| Crystal | Space group | Method | Long-wavelength refractive index | Electronic part of the relative permittivity (εel) | Real refractive index (589 nm) | Long-wavelength refractive-index anisotropy | Birefringence at 589 nm | Abbe no. |
|---|---|---|---|---|---|---|---|---|
| thallium strontium chloride (TlSrCl3) | No. 63 | r2SCAN+rVV10 shifted to the HSE06 gap | 1.83 | 3.36 | 1.87 | 0.022 | 0.024 | 30 |